First-principles data

## interstitial oxygen near the interface between amorphous ZrO₂ and the underlying amorphous Al₂O₃, 5.3 Å into the amorphous ZrO2 from interface 1, bonded to 1 O + 2 Zr at charge +2, bonded to 3 Zr at charge -2
HSE results
remark: one site in one model; a metastable level; the glass itself may hold the carrier; not converged with the cell's size; its depth differs with its charge; this method missed its lab check; includes rebonding
vertical charge transition level above the VBM of amorphous ZrO₂ (charge -1 → -2): 2.81 eV
E(q = -2, geometry of q = -1) − E(q = -2, relaxed geometry): 1.89 eV
total mass-weighted displacement, -1/-2: 5.9 amu^½ Å